DFT results

When the reaction SbH3(g) → SbH2* + H* (dissociative adsorption) at two bonded surface atoms (bare Ge and bare Ge) on Ge(110) surface with all other surface sites capped by H (1.36 nm² cell) is calculated with transition-state theory on HSE06-D3(BJ)//r2SCAN+rVV10 with a CCSD(T) cluster correction (remark: r2SCAN+rVV10 missed its lab check on barriers), the log10 r (r in s⁻¹ per free site), from the gas phase at 1 Torr and 300 °C is 2.5, the log10 r (r in s⁻¹ per free site), from the gas phase at 1 Torr and 400 °C is 2.4, the log10 r (r in s⁻¹ per free site), from the gas phase at 1 Torr and 500 °C is 2.4, the log10 of the rate coefficient in s⁻¹ for crossing the barrier out of the adsorbed state at 300 °C is 6.8, the log10 of the rate coefficient in s⁻¹ for crossing the barrier out of the adsorbed state at 400 °C is 7.7 and the log10 of the rate coefficient in s⁻¹ for crossing the barrier out of the adsorbed state at 500 °C is 8.3.
We ran transition-state theory on r2SCAN+rVV10 on the etch step (*Ge)(*GeCl)(*Si)SiCl + HCl(g) → (*Ge)(*GeCl)SiCl2 + *SiH (HCl breaking the Si-Si back bond) on Si0.5Ge0.5(100) 2×1 with a single Cl bonded to each dimer atom (1.22 nm² cell) (remark: this method missed its lab check on barriers; one random arrangement of the alloy) and found that its log10 r (r in s⁻¹ per free site) from the gas phase at 1 Torr, 25 °C is -21.4, its log10 r (r in s⁻¹ per free site) from the gas phase at 1 Torr, 250 °C is -11.0, its log10 r (r in s⁻¹ per free site) from the gas phase at 1 Torr, 600 °C is -5.3, its log10 of the unimolecular rate constant in s⁻¹ at 25 °C, adsorbed state to transition state is -15.0 and its log10 of the unimolecular rate constant in s⁻¹ at 250 °C, adsorbed state to transition state is -3.7.
When the reaction PH3(g) + H* → PH2* + H2(g) (exchange with a surface group; the two bonds swap partners) at a surface Si atom on H-covered Si(110) (1.25 nm² cell) is calculated with transition-state theory on r2SCAN+rVV10 (remark: not checked against measurements), the log10 r (r in s⁻¹ per free site), from the gas phase at 1 Torr and 400 °C is -12.3, the log10 r (r in s⁻¹ per free site), from the gas phase at 1 Torr and 600 °C is -8.7, the log10 r (r in s⁻¹ per free site), from the gas phase at 1 Torr and 800 °C is -6.4 and the log10 r (r in s⁻¹ per free site), from the gas phase at 1 Torr and 1000 °C is -4.8.
We ran transition-state theory on r2SCAN+rVV10 on the ligand transfer F* + Hhfac → hfac* + HF, which hands hfac to a top Al atom (originally bonded to 2 O and 2 F) on fluorinated α-Al2O3(0001), with 10.2 F per nm² (1.37 nm² cell) (remark: this method missed its lab check on barriers; the starting site has a lower form) and found that its log10 r (r in s⁻¹ per free site) from the gas phase at 1 Torr, 350 °C is 4.1, its log10 of the unimolecular rate constant in s⁻¹ at 150 °C, adsorbed state to transition state is 5.5, its log10 of the unimolecular rate constant in s⁻¹ at 250 °C, adsorbed state to transition state is 6.8 and its log10 of the unimolecular rate constant in s⁻¹ at 350 °C, adsorbed state to transition state is 7.7.
When the reaction H(g) + CH3* → CH2* + H2(g) (abstraction by a radical) at a surface C atom at a step's edge on otherwise H-passivated 4H-SiC(0001) surface with bilayer-high steps (a neighbouring C bears H, 2.62 nm² cell) is calculated with transition-state theory on rev-vdW-DF2//r2SCAN+rVV10 (remark: r2SCAN+rVV10 missed its lab check on barriers), the log10 r (r in s⁻¹ per free site), from the gas phase at 1 Torr and 1100 °C is 5.4 and the log10 r (r in s⁻¹ per free site), from the gas phase at 1 Torr and 1350 °C is 5.4.
When the etch step PF3(g) → F (on 1 In and 1 Zn) + PF2 (on 1 O) (PF3 breaking its P-F bond) on bare surface of noncrystalline InGaZnO4 (1.16 nm² cell) is calculated with transition-state theory on RPBE//r2SCAN+rVV10 (remark: not checked against measurements; one patch of a glass that a learned potential made), the log₁₀ of the barrier-crossing rate (s⁻¹ per free site) from the gas phase at 25 °C and 1 Torr is -12.2, the log₁₀ of the barrier-crossing rate (s⁻¹ per free site) from the gas phase at 250 °C and 1 Torr is -6.8 and the log₁₀ of the barrier-crossing rate (s⁻¹ per free site) from the gas phase at 600 °C and 1 Torr is -3.6.
When the etch step *Ga + *OH + HF(g) → *Ga-F + H2O(g) (HF turning OH into H2O) on GaAs(110), with one OH on each top Ga and one H on each top As (1.35 nm² cell) is calculated with transition-state theory on HSE06-D3(BJ)//r2SCAN+rVV10 (remark: not checked against measurements; the products lie above the transition state; the surface is metastable, as it has a lower form), the log10 r (r in s⁻¹ per free site) from the gas phase at 1 Torr, 600 °C is 3.8, the log10 of the unimolecular rate constant in s⁻¹ at 25 °C, adsorbed state to transition state is 5.5, the log10 of the unimolecular rate constant in s⁻¹ at 250 °C, adsorbed state to transition state is 8.2 and the log10 of the unimolecular rate constant in s⁻¹ at 600 °C, adsorbed state to transition state is 9.7.
We ran transition-state theory on ωB97M-V//r2SCAN+rVV10 on the reaction O-Hf(C5H5)(NMe2)(OH)* + H2O → O-Hf(C5H5)(OH)2* + HNMe2 (co-reactant's ligand exchange; following O-H* + HfCp(NMe2)3 → O-Hf(C5H5)(NMe2)2* + HNMe2 and then O-Hf(C5H5)(NMe2)2* + H2O → O-Hf(C5H5)(NMe2)(OH)* + HNMe2; the grafted Hf is bonded to one O of the surface) on α-cristobalite SiO2(101) with 4.9 single silanols per nm² (1.63 nm² cell) (remark: r2SCAN+rVV10 missed its lab check on barriers) and found that its log10 r (r in s⁻¹ per free site), from the gas phase at 1 Torr and 100 °C is 5.1, its log10 r (r in s⁻¹ per free site), from the gas phase at 1 Torr and 200 °C is 4.1, its log10 r (r in s⁻¹ per free site), from the gas phase at 1 Torr and 300 °C is 3.4, its log10 r (r in s⁻¹ per free site), from the gas phase at 1 Torr and 400 °C is 3.0, its log10 of the rate coefficient in s⁻¹ for crossing the barrier out of the adsorbed state at 100 °C is 8.3 and its log10 of the rate coefficient in s⁻¹ for crossing the barrier out of the adsorbed state at 200 °C is 8.9.